First-principles data

aqueous oxidation of the Si-Si bond of SiH2-SiH2 in the ring SiH2(SiH2)4 (a cluster model of amorphous silicon) by H2O2, 3 extra explicit H2O, [etchant] = 1 M, multistep oxidation pathway; PBE0-D3(BJ)/SMD//B3LYP-D4 (remark: this method missed its lab check; in ωB97M-V/SMD it lies below a neighboring minimum, so is no barrier from that side); free energy of activation from the separated reactants to the first transition state at 25 °C (Si–O bond formation with 2 hydrogen transfers): 91.1 kJ mol⁻¹
the aqueous cleavage of the Si-N bond of SiF3-N(SiH3)2 (a cluster model of silicon nitride) by water, 6 further explicit waters, in pure water, associative path; PBE0-D3(BJ)/SMD//B3LYP-D4 (remark: this method missed its lab check; the vibrations don't confirm a saddle); free energy of the Si–O bond-forming transition state TS1 relative to the isolated reactants at 25 °C: 38.6 kJ mol⁻¹